Computed values

gas-phase dissociative electron attachment e⁻ + C6H5Br → C6H4Br⁻ (SMILES Brc1[c]cccc1) + H, parent molecule: bromobenzene | CCSD(T)//ωB97X-D3(BJ) (remark: not checked against measurements) | thermodynamic energy threshold E_thr at 0 K 3.04 eV
gas-phase dissociative ionization e⁻ + AlH(OiPr) → AlH + OiPr⁺ (rearranged) + 2 e⁻ | ωB97M-V//ωB97X-D3(BJ) (remark: not checked against measurements) | thermodynamic energy threshold E_thr at 0 K 8.87 eV
the reaction MoOI3* → MoOI2* + I* on Si-terminated tetragonal MoSi2(112) | r2SCAN+rVV10//rev-vdW-DF2 (remark: this method puts whole depositions too far uphill) | energy change of the surface reaction, each species adsorbed on its own -0.53 eV
HfF3(CO) + F⁻ channel of DEA to gaseous HfF4(CO) | r2SCAN-D4//ωB97X-D3(BJ) (remark: not checked against measurements) | thermodynamic energy threshold E_thr at 0 K 3.04 eV
amorphous In-Ga-Zn-O (In:Ga:Zn = 2:1:1), O atom (bonded to 2 In, 1 Ga and 1 Zn; to 1 In, 1 Ga and 1 Zn without the defect; 4.00 Å from the defect) at interstitial H (charge -1; as a hydroxyl; nearest metals In at 2.6 Å, In at 2.7 Å, Zn at 2.8 Å, Ga at 2.8 Å and Zn at 3.2 Å) | HSE06 on r2SCAN geometries (remark: such values missed their lab check; a learned potential made the glass; it may ionize in a larger cell; metals trap two of the electrons, and in HSE06 such forms are almost never as stable as charge +1) | ¹⁷O NMR quadrupolar coupling parameter C_Q -2.90 MHz
the W adatom on bcc W(111), ideal cut | RPBE + transition-state theory with r2SCAN vibrations (remark: the same calculation in r2SCAN missed its lab check; this ideal face wouldn't be stable in equilibrium) | log10[D_defect (cm²/s)] at T = 300 °C -22.2 | base-10 logarithm of the surface mass-transport diffusivity δD (cm³/s) at 100 °C -43.9 | base-10 logarithm of the surface mass-transport diffusivity δD (cm³/s) at 300 °C -31.8 | base-10 logarithm of the surface mass-transport diffusivity δD (cm³/s) at 400 °C -28.5
adsorbed Cu(CH3) on Cu(111) | RPBE//rev-vdW-DF2 (remark: the same calculation in rev-vdW-DF2 missed its lab check) | ΔE_f (vs. Cu(s), CH4(g), H2(g)) 1.57 eV
antipolar Pbca-HfO2 with 6.25% of the host cations replaced by scandium and 6.25% by tantalum, stress-free, one quasi-random Hf28Sc2Ta2O64 cell | r2SCAN+rVV10 | effective CN of Sc 6.8 | average bond length of Sc 2.161 Å | effective CN of Hf 6.8 | average bond length of Hf 2.132 Å | effective CN of Ta 6.8 | average bond length of Ta 2.051 Å
polar orthorhombic (Pca21) Hf0.5Zr0.5O2 with Gd on 12.5% of the cation sites and compensating vacancies on 3.12% of the O sites, (001) film at +2% biaxial strain, one quasi-random Hf14Zr14Gd4O62 cell, single domain, axis 1 the long one and 3 along the polarization as counted from fluorite | DFT-LDA (remark: not checked against measurements) | d33,eff of a clamped film along the film normal -4.29 pm/V
fcc Ir(001)/O (3.4 atoms/nm²)/fcc Ir(001) interface, listed from the bottom up, close-packed rows parallel | DFT (PBEsol) (remark: the same calculation in r2SCAN missed its lab check; an idealized interface; the parted faces rebuild) | work of separation at the weakest cut 5.01 J/m2
step in which adsorbed NbBr5 and adsorbed SiH3 react to give adsorbed NbBr4 and adsorbed SiH3Br on Si-terminated NbSi2(10-12) | rev-vdW-DF2 (remark: this method missed its lab check; the surface itself rearranges; the barrier may be too low, as DFT didn't follow the whole path) | E_TS − E_IS, with the reactants adsorbed separately as the initial state 1.04 eV
oxygen interstitial in a-InGaZnO4, charge -2, as an oxide ion, with O bonded to Ga at 1.84 Å, Zn at 1.90 Å, In at 2.10 Å | DFT (r2SCAN) (remark: a learned potential made the glass) | highest local vibrational mode frequency of the defect (harmonic, frozen host) 651 cm⁻¹ | Bader charge q_Bader of that O -1.29 e
reaction CH2C(C)C(CH2)CH2* + O* → CH2C(C)C(CH)CH2* + OH* on the Ru(10-15) surface | rev-vdW-DF2 | C-H separation at the saddle point for the dissociating bond 1.50 Å | H–O distance in the transition state, forming bond 1.26 Å | abs(ν_imag) at the TS, rigid slab 1596 cm⁻¹ | transition-state net Bader charge of the adsorbate -1.72 e | change in forward activation energy on including zero-point energy -0.17 eV
OH-terminated amorphous TiO2 (4.1 OH nm⁻²), reaction O-H* + TiCl4 → O-TiCl3* + HCl at a full inhibitor layer of bis(dimethylamino)dimethylsilane (bound by SiMe2(NMe2)2 + H* → SiC4H12N* + C2H7N; 2.0 per nm²), 1.46 nm² cell, gas at 10 Pa | transition-state theory on HSE06-D3(BJ)//r2SCAN+rVV10 (remark: not checked against measurements; from a constrained structure, not a true saddle; one patch of a glass that a learned potential made; the products lie above the transition state; with estimated vibrations) | activation energy for reaction out of the adsorbed state from the Arrhenius equation at 250 °C 0.24 eV | decadic logarithm of the rate coefficient in s⁻¹ for reaction out of the adsorbed state at 250 °C 9.3 | lg of the reactive collision probability at the surface at 250 °C -4.0
H-transfer step from adsorbed BH2Br to the Mo(111) surface, BH2Br* → BHBr* + H* | RPBE//rev-vdW-DF2 (remark: only an estimate, as no saddle converged; a reactant or product has no intact minimum) | E_TS − E(gas-phase reactant) -1.69 eV
amorphous In-Ga oxide (In:Ga = 1:2), Ga atom (bonded to 5 O at 1.84 to 2.27 Å), defect-free, quenched sample 1 | DFT (r2SCAN) (remark: such values missed their lab check; a learned potential made the glass) | quadrupole interaction constant C_Q of the ⁷¹Ga nucleus 15.8 MHz | asymmetry parameter of the nuclear quadrupole interaction 0.61
an isolated pair of neutral Al and Hf atoms, lowest electronic state found, spin-unrestricted | scalar-relativistic r2SCAN | net number of unpaired spins at a separation of 0.25 Å 3 | net number of unpaired spins at a separation of 0.3 Å 1 | net number of unpaired spins at a separation of 0.35 Å 3 | net number of unpaired spins at a separation of 0.4 Å 3 | net number of unpaired spins at a separation of 0.45 Å 3 | net number of unpaired spins at a separation of 0.5 Å 3
NiF2(110) surface, reaction Ni* + 2 F* + CH4(g) → Ni vacancy + NiF(CH3)(g) + HF(g) at a top Ni atom (originally bonded to 5 F), 1.20 nm² cell | HSE06-D3(BJ)//r2SCAN+rVV10 (remark: r2SCAN+rVV10 missed its lab check on which materials etch) | ΔE_rxn per atom removed (overall reaction) 6.37 eV
amorphous Al2O3 with 7.2 OH per nm², C atom (bonded to 2 H and 2 C) of intact adsorbed EtCOOH, coverage 0.90 per nm² | HSE06 ΔSCF on r2SCAN+rVV10 geometries (remark: not checked against measurements; one small patch, and a learned potential made the glass; the surface is metastable, as it has a lower form) | core-level C 1s binding-energy shift (relative to C bonded to 2 H and 2 C in gaseous EtCOOH) -0.23 eV
transition state of the second step of aqueous silicon–nitrogen bond cleavage by H2PO4⁻ in the silicon nitride model compound Si(NHSiH3)2(OH)–NHSiH3, 3 further explicit waters, etchant at 1 mol/L, associative path; at this point: Si-N breaks | ωB97M-V/SMD//B3LYP-D4 | Si(central)–N(leaving) Wiberg index 0.14 | IAO atomic charge at the Si centre 1.79 e | intrinsic atomic orbital (IAO) charge of the departing nitrogen -0.98 e
interstitial H in a stack of orthorhombic Hf0.5Zr0.5O2 between TiN(111) electrodes with 5.6 more O per nm², 8.1 Å from the electrode's outer plane at interface 1, in the orthorhombic Hf0.5Zr0.5O2, 6.3×10¹³ per cm² | DFT (r2SCAN) (remark: one site in one model) | Bader charge transfer from defect to electrode, in electrons gained by the electrode -0.35 | hydrogen Bader charge -0.55 e | distance from the H atom to its nearest bonded neighbour, Zr 2 Å
gaseous MoCl2(OEt)⁺, triplet, cation of: dichloro(ethoxo)molybdenum | ωB97M-V//ωB97X-D3(BJ) (remark: the singlet is spin-contaminated, so the true gap is probably about twice this) | singlet–triplet electronic energy gap (E_S − E_T) 0.24 eV
H2O adsorption on Si-terminated MnP-type RhSi(011), axes ordered b < a < c | rev-vdW-DF2 (remark: this method missed its lab check) | adsorbate binding energy (negative = attractive) -0.65 eV
4H-SiC, complex formed by an Al substitutional on Si and a F interstitial defect (Al_{Si}–F_{i}), 4H polytype, charge 0, Cs symmetry, local vibrational mode: the 4th highest of 4, mostly of atoms other than the defect's F and Al, in a phonon gap | DFT (r2SCAN) | fractional contribution to the mode kinetic energy from a C neighbour 2.36 Å away from the Al of the defect 0.68 | squared amplitude of the normalised mass-weighted eigenvector on a Si atom 2.61 Å from the defect Al, larger of 2 such values 0.06 | kinetic energy fraction of the mode localized on the smaller contributor of the 2 Si neighbors at 2.61 Å from the defect Al 0.05
Al0.75Sc0.25N (wurtzite), Zn content 2.08% and Si content 2.08% of cation sites, stress-free, one quasi-random Al34Sc12SiZnN48 cell | DFT-LDA | static dielectric constant perpendicular to c at fixed strain 9.49 | ε_33^S (static) 12.55
Si0.5Ge0.5(100)-(2×1), with one H on each dimer atom, reaction AsH3 → AsH2* + H* (opening one of the surface's Si-Ge bonds), 1.22 nm² cell, gas at 10 Pa | transition-state theory on optB88-vdW//r2SCAN+rVV10 (remark: r2SCAN+rVV10 missed its lab check on sticking probabilities; one random arrangement of the alloy) | common logarithm of the net per-site reaction rate in s⁻¹ at 150 °C, competition from other reactions ignored -16.8 | common logarithm of the net per-site reaction rate in s⁻¹ at 250 °C, competition from other reactions ignored -13.4 | common logarithm of the net per-site reaction rate in s⁻¹ at 350 °C, competition from other reactions ignored -11.0 | common logarithm of the net per-site reaction rate in s⁻¹ at 450 °C, competition from other reactions ignored -9.3
unsupported (110) nanosheet comprising 6 cationic layers of orthorhombic Pbcn-HfO2, indexed on a 4.9 × 5.7 × 5.2 Å cell, bare | r2SCAN+rVV10 (remark: not checked against measurements) | mean bond length in cation plane 1 from each surface, averaged over both sides 2.054 Å | mean bond length in cation plane 2 from each surface, averaged over both sides 2.079 Å | mean bond length in cation plane 3 from each surface, averaged over both sides 2.080 Å
free-standing ZrO2 slab (parent phase: monoclinic P21/c, orientation: (100), cation layers: 6), with 1 HCl taken up on each face per 28 Å² cell | r2SCAN+rVV10 (remark: not checked against measurements; sensitive to the arrangement of H; the k-mesh can miss a band edge) | ionization energy averaged over both surfaces 8.30 eV | mean of the top- and bottom-surface EAs 4.44 eV | theoretical electronic band gap (counting any surface states) 3.86 eV
the gas-phase reaction Hf(OiPr)4 + HF → HfF(OiPr)3 + iPrOH | PBE0-D3(BJ) (remark: not checked against measurements; the reactants first form a complex; the barrier from the reactants' complex may be much higher) | ΔH^‡ at 298 K for one step, referenced to isolated reactants -45.5 kJ mol⁻¹ | single-step activation entropy from isolated reactants at T = 298 K, p = 1 bar -171 J/(mol K)
cyclo[CH2CH2CH2CH2CH2CH]* -> cyclo[CH2CH2CH2CH2CHCH]* + H* on Al-terminated RuAl(100) | RPBE//rev-vdW-DF2 (remark: not checked against measurements) | energy change of the surface reaction, each species adsorbed on its own 0.65 eV
F atom elimination from SbOF upon gas-phase electron capture to leave the SbO⁻ anion | B2GP-PLYP-D3(BJ)//ωB97X-D3(BJ) (remark: not checked against measurements) | thermodynamic energy threshold E_thr at 0 K 3.20 eV
perovskite SrHfO3 with 2 Sc substituting for Hf and 1 O vacancy per 8 formula units, lowest arrangement found, stress-free, space group Pm, pseudocubic axes a ≤ b ≤ c | DFT-LDA (remark: the same calculation in r2SCAN+rVV10 missed its lab check) | wavenumber of the soft transverse optical phonon polarised along a 126 cm⁻¹ | soft-mode frequency ω_s in the b direction 140 cm⁻¹ | soft-mode wavenumber along c 244 cm⁻¹ | soft-mode fraction of the ionic dielectric constant along a 0.10 | ratio of the soft-mode dielectric strength to the ionic permittivity along b 0.11 | proportion of the ionic dielectric response along c arising from the soft phonon 0.16